Task: estimate the r2SCAN+rVV10 with HSE06 band edges result for Fm-3m xenon(110) deposited on Fddd RuAl2(111).
Answer: band offset VBM(film) − VBM(substrate) -4.10 eV and band offset CBM(film) − CBM(substrate) 2.27 eV

Task: estimate the r2SCAN+rVV10 with HSE06 band edges result for R-3m strontium cyanamide (01-12) deposited on Fm-3m magnesium germanide (110), lattice match 2.
Answer: band offset VBM(film) − VBM(substrate) -2.94 eV and band offset CBM(film) − CBM(substrate) 1.05 eV

Q: What does r2SCAN+rVV10 with HSE06 band edges give for P-3m1 Ge2As2Te5(0001) on I-42m Zr3GeO8(001)?
A: The band offset VBM(film) − VBM(substrate) is 3.46 eV and the band offset CBM(film) − CBM(substrate) is -1.80 eV.

Task: estimate the r2SCAN+rVV10 with HSE06 band edges result for F-43m AlP(110) on Ia-3 Y2O3(110).
Answer: band offset VBM(film) − VBM(substrate) 3.08 eV and band offset CBM(film) − CBM(substrate) -0.334 eV

Q: What does r2SCAN+rVV10 with HSE06 band edges give for Fd-3m calcium pyrotantalate (110) deposited on Fd-3m calcium pyroniobate (110)?
A: The band offset VBM(film) − VBM(substrate) is -0.0396 eV and the band offset CBM(film) − CBM(substrate) is 0.745 eV.

Q: What does r2SCAN+rVV10 with HSE06 band edges give for F-43m indium phosphide (110) deposited on P63/mmc boron nitride (0001)?
A: The band offset VBM(film) − VBM(substrate) is 1.23 eV and the band offset CBM(film) − CBM(substrate) is -2.91 eV.

Q: What does r2SCAN+rVV10 with HSE06 band edges give for I4/mmm Ba4Sb2O(101) deposited on P42/mnm titanium dioxide (101)?
A: The band offset VBM(film) − VBM(substrate) is 2.96 eV and the band offset CBM(film) − CBM(substrate) is 0.545 eV.

Q: What does r2SCAN+rVV10 with HSE06 band edges give for P213 ruthenium monosilicide (110) deposited on F-43m indium antimonide (110)?
A: The band offset VBM(film) − VBM(substrate) is 0.316 eV and the band offset CBM(film) − CBM(substrate) is 0.924 eV.

Task: estimate the r2SCAN+rVV10 with HSE06 band edges result for Pnma lanthanum indate (001) deposited on R-3m Ba3Nb2O8(01-12).
Answer: band offset VBM(film) − VBM(substrate) 0.976 eV and band offset CBM(film) − CBM(substrate) -0.865 eV

Task: estimate the r2SCAN+rVV10 with HSE06 band edges result for P63/mmc boron nitride (0001) deposited on Fm-3m lead sulfide (100), lattice match 3.
Answer: band offset VBM(film) − VBM(substrate) -1.90 eV and band offset CBM(film) − CBM(substrate) 3.18 eV

Q: What does r2SCAN+rVV10 with HSE06 band edges give for P31c silicon nitride (10-10) deposited on R-3m KErS2(10-14) (remark: 4f levels left out)?
A: The band offset VBM(film) − VBM(substrate) is -0.649 eV and the band offset CBM(film) − CBM(substrate) is 2.30 eV.

Task: estimate the r2SCAN+rVV10 with HSE06 band edges result for I4/m digallium pentatelluride (101) deposited on Fd-3m silicon(100), lattice match 4.
Answer: band offset VBM(film) − VBM(substrate) -0.253 eV and band offset CBM(film) − CBM(substrate) 0.127 eV

Q: What does r2SCAN+rVV10 with HSE06 band edges give for P-43m copper tantalum sulfide (110) deposited on Fd-3m silicon(110), lattice match 2?
A: The band offset VBM(film) − VBM(substrate) is -0.774 eV and the band offset CBM(film) − CBM(substrate) is 0.957 eV.

Q: What does r2SCAN+rVV10 with HSE06 band edges give for I41/a strontium tungstate (101) deposited on P63/mmc lithium peroxide (0001)?
A: The band offset VBM(film) − VBM(substrate) is -1.61 eV and the band offset CBM(film) − CBM(substrate) is -0.0219 eV.

Q: What does r2SCAN+rVV10 with HSE06 band edges give for Pm-3m KMgH3(110) on Pm-3m BaSnO3(110), fit 4?
A: The band offset VBM(film) − VBM(substrate) is 0.631 eV and the band offset CBM(film) − CBM(substrate) is 1.66 eV.

Task: estimate the r2SCAN+rVV10 with HSE06 band edges result for P-3m1 samarium oxysulfide (0001) deposited on Fd-3m silicon(111), lattice match 4 (remark: 4f levels left out).
Answer: band offset VBM(film) − VBM(substrate) -2.26 eV and band offset CBM(film) − CBM(substrate) 0.558 eV

Q: What does r2SCAN+rVV10 with HSE06 band edges give for P-3m1 CaCd2Sb2(10-11) on Fm-3m MgO(100)?
A: The band offset VBM(film) − VBM(substrate) is 3.12 eV and the band offset CBM(film) − CBM(substrate) is -3.00 eV.

Q: What does r2SCAN+rVV10 with HSE06 band edges give for Pmc21 AlInN2(010) [wurtzite (10-10)] deposited on P4/nmm calcium hydride chloride (001), lattice match 2?
A: The band offset VBM(film) − VBM(substrate) is 1.64 eV and the band offset CBM(film) − CBM(substrate) is -0.764 eV.

Task: estimate the r2SCAN+rVV10 with HSE06 band edges result for Fm-3m magnesium silicide (111) deposited on R3m barium titanate (11-20).
Answer: band offset VBM(film) − VBM(substrate) 3.33 eV and band offset CBM(film) − CBM(substrate) 0.199 eV

Q: What does r2SCAN+rVV10 with HSE06 band edges give for P21/c neodymium disulfide (100) deposited on Fm-3m silver chloride (100) (remark: 4f levels left out)?
A: The band offset VBM(film) − VBM(substrate) is 0.641 eV and the band offset CBM(film) − CBM(substrate) is -0.702 eV.

Task: estimate the r2SCAN+rVV10 with HSE06 band edges result for Ia-3 holmium oxide (110) deposited on F-43m zinc sulfide (110) (remark: 4f levels left out).
Answer: band offset VBM(film) − VBM(substrate) -1.66 eV and band offset CBM(film) − CBM(substrate) 0.476 eV

Task: estimate the r2SCAN+rVV10 with HSE06 band edges result for P-3m1 BaMg2Bi2(0001) deposited on Fd-3m silicon(111).
Answer: band offset VBM(film) − VBM(substrate) 0.0900 eV and band offset CBM(film) − CBM(substrate) -0.455 eV

Task: estimate the r2SCAN+rVV10 with HSE06 band edges result for Ia-3 gadolinium oxide (110) deposited on R-3 Ba2BiSbO6(10-14) (remark: 4f levels left out).
Answer: band offset VBM(film) − VBM(substrate) -1.41 eV and band offset CBM(film) − CBM(substrate) 1.28 eV

Task: estimate the r2SCAN+rVV10 with HSE06 band edges result for Pm-3m SrTiO3(110) on P42/m PdS(110).
Answer: band offset VBM(film) − VBM(substrate) -2.21 eV and band offset CBM(film) − CBM(substrate) 0.244 eV

Q: What does r2SCAN+rVV10 with HSE06 band edges give for C2/c bismuth tetratitanate (20-1) deposited on P-3m1 hafnium disulfide (0001)?
A: The band offset VBM(film) − VBM(substrate) is 0.168 eV and the band offset CBM(film) − CBM(substrate) is 1.88 eV.

Q: What does r2SCAN+rVV10 with HSE06 band edges give for I-42m Cu2CdGeSe4(001) on I4mm BaSrTi2O6(110) [perovskite (100)]?
A: The band offset VBM(film) − VBM(substrate) is 1.89 eV and the band offset CBM(film) − CBM(substrate) is -0.587 eV.

Task: estimate the r2SCAN+rVV10 with HSE06 band edges result for F-43m InAs(110) on Pca21 HfO2(110).
Answer: band offset VBM(film) − VBM(substrate) 3.14 eV and band offset CBM(film) − CBM(substrate) -2.61 eV

Q: What does r2SCAN+rVV10 with HSE06 band edges give for P42/mnm MgSb2O6(001) on P42/mnm TiO2(100), fit 2?
A: The band offset VBM(film) − VBM(substrate) is -0.155 eV and the band offset CBM(film) − CBM(substrate) is -0.258 eV.

Q: What does r2SCAN+rVV10 with HSE06 band edges give for Pnma dicalcium silicate (010) deposited on I-42d copper gallium sulfide (101)?
A: The band offset VBM(film) − VBM(substrate) is -2.92 eV and the band offset CBM(film) − CBM(substrate) is 0.829 eV.

Task: estimate the r2SCAN+rVV10 with HSE06 band edges result for P-3m1 calcium magnesium nitride (0001) deposited on F-43m indium phosphide (100).
Answer: band offset VBM(film) − VBM(substrate) -0.215 eV and band offset CBM(film) − CBM(substrate) 1.71 eV

Task: estimate the r2SCAN+rVV10 with HSE06 band edges result for P21/m hafnium triselenide (001) deposited on Fm-3m calcium fluoride (110), lattice match 2.
Answer: band offset VBM(film) − VBM(substrate) 3.11 eV and band offset CBM(film) − CBM(substrate) -5.56 eV

Task: estimate the r2SCAN+rVV10 with HSE06 band edges result for P-3m1 magnesium iodide (01-11) deposited on Fd-3m silicon(100), lattice match 3.
Answer: band offset VBM(film) − VBM(substrate) -1.48 eV and band offset CBM(film) − CBM(substrate) 1.55 eV